Relaxed structures from a DFT study of Cl on Sb's site in GaAlSb2 (P-4m2)

They can include metastable forms and reference structures, such as a clean host or a free molecule. Learned potentials proposed many of the starting structures, and made any amorphous part.

A periodic cell (Al12ClGa12Sb23, charge +2), relaxed in DD-RSH-CAM:
48
Lattice="-4.3383 -8.6766 -6.1288 4.3383 -8.6766 6.1288 -8.6766 4.3383 6.1288" pbc="T T T"
Cl -4.343 -6.492 -4.159
Al -6.434 -6.501 -2.978
Al -2.237 -6.506 -2.983
Sb -2.226 -13.025 -1.576
Sb -6.475 -8.689 -1.524
Sb -2.206 -8.703 -1.526
Sb -6.474 -4.317 -1.509
Sb -2.2 -4.305 -1.531
Ga -4.351 -12.996 0.031
Ga -8.662 -4.358 0.017
Ga -4.332 -4.328 0.049
Ga -4.341 -8.682 0.05
Sb -8.673 -6.529 1.516
Sb -0.01 -6.51 1.53
Sb -8.795 -2.178 1.526
Sb -4.324 -10.847 1.563
Sb 0.018 -10.787 1.586
Sb -4.319 -6.507 1.551
Sb -4.4 -2.172 1.573
Sb -0.037 -2.232 1.584
Al -6.533 -10.848 3.022
Al -10.829 -6.493 3.036
Al -6.508 -6.495 3.041
Al -2.171 -10.838 3.096
Al -2.161 -6.505 3.083
Al -6.604 -2.179 3.066
Al -2.229 -2.17 3.087
Sb -6.447 -13.013 4.543
Sb -6.435 -8.691 4.556
Sb -2.156 -8.672 4.605
Sb 2.1 -8.661 4.552
Sb -6.512 -4.348 4.574
Sb -2.152 -4.338 4.593
Sb -6.511 0 4.56
Ga -8.665 -8.275 5.847
Ga -8.677 3.918 5.83
Ga -8.675 -4.308 6.093
Ga -4.336 -4.341 6.097
Ga -8.672 -0.031 6.095
Ga -4.349 0.007 6.091
Ga -4.311 -8.672 6.156
Ga -0.017 -8.701 6.17
Sb -4.271 -6.491 7.643
Sb -4.329 -2.167 7.609
Sb 0.133 -6.506 7.652
Al -6.479 -2.164 9.133
Al -6.432 -6.512 9.163
Al -2.082 -6.529 9.156

A periodic cell (Al12ClGa12Sb23, charge +1, net moment 1 μB), relaxed in DD-RSH-CAM:
48
Lattice="-4.3383 -8.6766 -6.1288 4.3383 -8.6766 6.1288 -8.6766 4.3383 6.1288" pbc="T T T"
Cl -4.345 -6.306 -3.971
Al -6.471 -6.481 -2.926
Al -2.219 -6.492 -2.925
Sb -2.236 -13.051 -1.614
Sb -6.482 -8.704 -1.52
Sb -2.197 -8.732 -1.53
Sb -6.509 -4.299 -1.47
Sb -2.174 -4.292 -1.497
Ga -4.338 -13.014 0.013
Ga -4.337 -8.688 0.038
Ga -8.721 -4.343 0.002
Ga -4.334 -4.316 0.049
Sb -4.315 -10.86 1.543
Sb -8.682 -6.522 1.503
Sb -4.329 -6.507 1.537
Sb -0.017 -6.538 1.501
Sb -8.817 -2.173 1.53
Sb -0.024 -2.146 1.488
Sb 0.017 -10.874 1.553
Sb -4.381 -2.162 1.569
Al -6.512 -10.896 3.024
Al -10.865 -6.51 3.002
Al -6.518 -6.506 3.036
Al -2.161 -10.849 3.084
Al -2.162 -6.515 3.071
Al -6.6 -2.178 3.054
Al -2.174 -2.175 3.053
Sb -6.491 -13.057 4.536
Sb -6.443 -8.715 4.534
Sb 2.155 -8.72 4.53
Sb -2.145 -8.681 4.601
Sb -6.51 -4.353 4.57
Sb -2.152 -4.341 4.583
Sb -6.522 -0.005 4.56
Ga -8.684 -8.382 5.839
Ga -4.318 -8.682 6.134
Ga 0.037 -8.714 6.117
Ga -8.674 -4.362 6.1
Ga -4.332 -4.344 6.097
Ga -8.662 -0.005 6.128
Ga -4.358 -0.006 6.095
Sb -4.263 -6.511 7.626
Sb 0.151 -6.531 7.627
Sb -4.335 -2.175 7.618
Al -6.437 -6.538 9.143
Al -2.064 -6.536 9.139
Al -6.508 -2.224 9.133
Ga -4.335 -4.35 12.162

A periodic cell (Al12ClGa12Sb23), relaxed in DD-RSH-CAM:
48
Lattice="-4.3383 -8.6766 -6.1288 4.3383 -8.6766 6.1288 -8.6766 4.3383 6.1288" pbc="T T T"
Cl -4.35 -6.405 -3.447
Al -2.27 -10.794 -3.145
Al -6.593 -6.489 -2.756
Al -2.108 -6.469 -2.734
Sb -2.18 -13.021 -1.676
Sb -2.142 -8.759 -1.462
Sb -6.534 -8.744 -1.433
Sb -6.566 -4.241 -1.405
Sb -2.15 -4.199 -1.424
Ga -4.269 -13.021 -0.055
Ga -4.322 -8.67 0.044
Ga -8.791 -4.309 0.042
Ga 0.026 -8.85 0.057
Ga -4.353 -4.281 0.075
Ga 0.019 -4.1 0.079
Sb 0.053 -11.232 1.402
Sb -0.045 -6.492 1.405
Sb -0.024 -1.717 1.391
Sb -4.234 -10.874 1.492
Sb -8.726 -6.501 1.53
Sb -4.338 -6.49 1.553
Sb -8.841 -2.129 1.56
Sb -4.385 -2.127 1.611
Al -6.412 -10.866 2.971
Al -2.05 -10.885 3.02
Al -6.542 -6.49 3.041
Al 2.062 -6.537 2.979
Al -2.108 -2.126 3.017
Al -2.135 -6.512 3.052
Al -6.622 -2.155 3.094
Sb -6.531 -12.996 4.53
Sb -6.495 -8.704 4.496
Sb 2.147 -8.7 4.497
Sb -2.117 -4.318 4.547
Sb -2.121 -8.705 4.568
Sb -6.52 -4.349 4.597
Sb -6.543 0.033 4.599
Ga -8.716 -12.196 5.883
Ga -8.688 -9.314 5.898
Ga -4.341 -8.688 6.062
Ga 0.043 -8.693 6.122
Ga -4.302 -4.32 6.078
Ga -4.401 -0.028 6.176
Sb -4.27 -6.518 7.592
Sb 0.139 -6.499 7.65
Sb -4.349 -2.202 7.682
Al -6.483 -6.546 9.088
Al -2.1 -6.508 9.151

A periodic cell (Al12ClGa12Sb23, charge -1, net moment 1 μB), relaxed in DD-RSH-CAM:
48
Lattice="-4.3383 -8.6766 -6.1288 4.3383 -8.6766 6.1288 -8.6766 4.3383 6.1288" pbc="T T T"
Cl -4.354 -6.424 -3.353
Al -2.271 -10.823 -3.14
Al -6.617 -6.483 -2.77
Al -2.093 -6.469 -2.745
Sb -2.112 -13.001 -1.649
Sb -2.136 -8.761 -1.471
Sb -2.131 -4.187 -1.459
Sb -6.543 -8.744 -1.45
Sb -6.568 -4.225 -1.43
Ga -4.24 -13.005 -0.087
Ga -4.325 -8.674 0.03
Ga -8.809 -4.312 -0.003
Ga -4.338 -4.278 0.033
Ga 0.023 -8.821 0.074
Ga 0.021 -4.148 0.08
Sb 0.034 -11.16 1.397
Sb -0.018 -6.496 1.44
Sb -0.035 -1.819 1.408
Sb -4.258 -10.872 1.496
Sb -8.725 -6.491 1.517
Sb -4.332 -6.474 1.521
Sb -8.846 -2.125 1.525
Sb -4.39 -2.125 1.578
Al -6.43 -10.858 2.995
Al -2.059 -10.848 3.006
Al -6.527 -6.491 3.022
Al -2.142 -6.504 3.045
Al 2.085 -6.523 3.021
Al -2.129 -2.149 3.016
Al -6.624 -2.155 3.07
Sb -6.568 -13.016 4.515
Sb -6.533 -8.679 4.489
Sb 2.208 -8.703 4.504
Sb -2.136 -8.689 4.572
Sb -6.529 -4.343 4.584
Sb -2.129 -4.322 4.559
Sb -6.543 0.036 4.577
Ga -4.376 -8.664 6.034
Ga -8.7 -12.285 6.077
Ga -8.664 -9.357 6.055
Ga 0.074 -8.697 6.07
Ga -4.316 -4.322 6.085
Ga -4.406 -0.028 6.169
Sb -4.282 -6.516 7.6
Sb 0.153 -6.505 7.604
Sb -4.354 -2.198 7.681
Al -6.514 -6.503 9.079
Al -2.075 -6.495 9.124

A periodic cell (Al12ClGa12Sb23, charge -2), relaxed in DD-RSH-CAM with forces of up to 0.14 eV/Å left:
48
Lattice="-4.3383 -8.6766 -6.1288 4.3383 -8.6766 6.1288 -8.6766 4.3383 6.1288" pbc="T T T"
Cl -5.229 -6.866 -3.915
Al -2.191 -10.974 -2.893
Al -7.006 -6.519 -2.684
Sb -2.289 -8.526 -1.824
Sb -2.276 -4.507 -1.841
Sb -6.489 -4.266 -1.456
Sb -1.834 -13.109 -1.29
Sb -6.662 -8.763 -1.339
Ga -0.158 -8.652 -0.121
Ga -4.288 -8.648 -0.072
Ga -0.176 -4.367 -0.106
Ga -4.22 -4.318 -0.053
Ga -4.196 -13.019 -0.037
Ga -8.671 -4.295 0.005
Ga -12.308 -4.146 0.441
Sb -4.282 -10.826 1.477
Sb 0.054 -10.794 1.516
Sb -4.299 -6.478 1.493
Sb 0.065 -6.513 1.505
Sb -4.354 -2.171 1.533
Sb -8.777 -2.12 1.505
Sb -8.752 -6.493 1.565
Sb 0.04 -2.222 1.555
Al -11.432 -2.166 2.059
Al -6.454 -10.833 3.002
Al -2.12 -10.831 3.034
Al -6.496 -6.475 2.991
Al -2.112 -6.487 3.028
Al -6.574 -2.172 3.039
Al -2.164 -2.13 3.065
Al 2.158 -10.746 3.187
Al 2.169 -6.576 3.251
Sb -6.379 -13.053 4.432
Sb -6.407 -8.645 4.489
Sb -2.006 -8.653 4.562
Sb -6.542 -4.337 4.577
Sb -2.108 -4.324 4.588
Sb -6.586 -0.014 4.593
Sb 2.552 -8.679 4.852
Ga -4.225 -8.694 6.025
Ga 0.208 -8.696 6.099
Ga -4.326 -4.354 6.113
Ga -4.495 -0.069 6.275
Ga -8.087 -8.913 6.592
Sb -4.434 -6.548 7.618
Sb -0.108 -6.528 7.62
Sb -4.401 -2.249 7.749
Al -2.259 -6.566 9.117

A periodic cell (Al12ClGa12Sb23, charge -4), relaxed in DD-RSH-CAM:
48
Lattice="-4.3383 -8.6766 -6.1288 4.3383 -8.6766 6.1288 -8.6766 4.3383 6.1288" pbc="T T T"
Cl -5.134 -7.047 -3.556
Al -2.29 -10.892 -2.981
Al -7.038 -6.56 -2.668
Sb -2.201 -8.494 -1.792
Sb -2.172 -4.469 -1.783
Sb -6.51 -4.268 -1.479
Sb -1.927 -13.045 -1.444
Sb -6.716 -8.813 -1.303
Ga -4.215 -13 -0.107
Ga -4.285 -8.64 -0.121
Ga -4.216 -4.332 -0.096
Ga -0.166 -8.699 -0.026
Ga -8.661 -4.297 0.04
Ga -0.16 -4.196 -0.013
Sb 0.026 -10.985 1.383
Sb -4.274 -10.82 1.44
Sb 0.038 -1.914 1.423
Sb -4.318 -6.484 1.487
Sb 0.045 -6.457 1.454
Sb -4.271 -2.184 1.513
Sb -8.734 -6.497 1.608
Sb -8.605 -2.124 1.551
Al -11.204 -2.108 2.334
Al -6.398 -10.849 3.026
Al -2.08 -10.844 2.972
Al -2.111 -6.497 3.008
Al -2.072 -2.12 3.024
Al 2.065 -10.781 3.098
Al -6.481 -6.541 3.06
Al -6.443 -2.192 3.064
Al 2.077 -6.553 3.204
Sb -6.371 -13.068 4.467
Sb -2.046 -8.681 4.535
Sb -6.475 -8.702 4.58
Sb -6.547 -4.36 4.612
Sb -2.142 -4.323 4.562
Sb -6.57 -0.023 4.624
Sb 2.464 -8.694 4.71
Ga -4.242 -8.705 6.041
Ga 0.182 -8.717 6.047
Ga -4.332 -4.361 6.136
Ga -4.515 -0.093 6.345
Ga -8.161 -12.197 6.362
Ga -8.339 -9.44 6.552
Sb -0.072 -6.53 7.563
Sb -4.403 -6.559 7.652
Sb -4.397 -2.278 7.812
Al -2.19 -6.568 9.131

A periodic cell (Al12ClGa12Sb23, charge -3, net moment 1 μB), relaxed in DD-RSH-CAM with forces of up to 0.15 eV/Å left:
48
Lattice="-4.3383 -8.6766 -6.1288 4.3383 -8.6766 6.1288 -8.6766 4.3383 6.1288" pbc="T T T"
Cl -5.407 -6.832 -4.088
Al -2.173 -10.937 -2.864
Al -7.045 -6.522 -2.704
Sb -2.225 -8.474 -1.831
Sb -2.212 -4.554 -1.842
Sb -6.485 -4.283 -1.449
Sb -1.862 -13.106 -1.303
Sb -6.633 -8.751 -1.348
Ga -0.153 -8.673 -0.079
Ga -4.24 -8.641 -0.095
Ga -4.177 -4.318 -0.085
Ga -0.185 -4.322 -0.056
Ga -4.211 -13.025 -0.028
Ga -8.655 -4.288 0.04
Ga -12.37 -4.082 0.396
Sb -4.271 -10.817 1.472
Sb 0.066 -10.84 1.52
Sb -4.275 -6.471 1.481
Sb 0.082 -6.503 1.508
Sb -4.319 -2.183 1.525
Sb -8.729 -6.499 1.586
Sb 0.085 -2.174 1.571
Sb -8.779 -2.126 1.558
Al -11.499 -2.172 2.05
Al -6.433 -10.827 3.013
Al -2.105 -10.847 3.035
Al -6.461 -6.48 2.999
Al -2.094 -6.497 3.03
Al -6.548 -2.172 3.032
Al -2.128 -2.122 3.056
Al 2.142 -10.785 3.208
Al 2.169 -6.569 3.242
Sb -6.353 -13.054 4.442
Sb -6.406 -8.639 4.506
Sb -2.015 -8.667 4.57
Sb -6.54 -4.337 4.582
Sb -2.109 -4.323 4.583
Sb -6.589 -0.023 4.611
Sb 2.536 -8.681 4.828
Ga -4.23 -8.715 6.054
Ga 0.203 -8.696 6.106
Ga -4.326 -4.354 6.114
Ga -4.473 -0.061 6.269
Ga -8.181 -8.987 6.555
Sb -4.457 -6.548 7.627
Sb -0.176 -6.535 7.627
Sb -4.382 -2.244 7.751
Al -2.299 -6.567 9.145
